DFT results

Crystal, System, Method, Remark, Result
single-layer H-MoTe2 atop a polar single layer of α-In2Se3-structured Ga2Te3, "2×2 on √3×√3 cells, rotated by 30°, the polar layer strained to fit, the polar layer's dipole towards H-MoTe2, which lies on its fourfold side", rev-vdW-DF2 with spin-orbit coupling, "not checked against measurements; rough, as the gap is nearly or fully closed", valence band offset (H-MoTe2's edge minus the polar layer's) -0.603 eV; valence band edge of H-MoTe2 relative to the vacuum below the polar layer -5.631 eV; conduction band offset (H-MoTe2's edge minus the polar layer's) 0.437 eV; conduction band edge of H-MoTe2 relative to the vacuum below the polar layer -4.616 eV
AlS monolayer with the GaSe structure on polar monolayer Ga2S3 with the α-In2Se3 structure, "1×1 on 1×1 cells, the polar layer strained to fit, the polar layer's dipole away from GaSe-type AlS, which lies on its sixfold side", rev-vdW-DF2, not checked against measurements, valence band offset (GaSe-type AlS's edge minus the polar layer's) 0.469 eV; valence band edge of GaSe-type AlS relative to the vacuum below the polar layer -4.962 eV; conduction band offset (GaSe-type AlS's edge minus the polar layer's) 0.847 eV; conduction band edge of GaSe-type AlS relative to the vacuum below the polar layer -2.873 eV
monolayer HfS2 on a polar monolayer of CuGaP2Se6, "√3×√3 on 1×1 cells, rotated by 30°, the polar layer strained to fit, the polar layer's dipole away from HfS2, which lies on its side without the Cu", optB86b-vdW, "not checked against measurements; rough, as the gap is nearly or fully closed; the polarity is only the starting one, as the polar layer doesn't keep both", valence band offset (HfS2 VBM minus polar-layer VBM) -1.107 eV; HfS2 VBM with respect to the vacuum level below the polar layer -6.252 eV; conduction-band offset (CBO) of HfS2 with respect to the polar layer -0.519 eV; HfS2 CBM referenced to the vacuum level on the polar-layer side -5.080 eV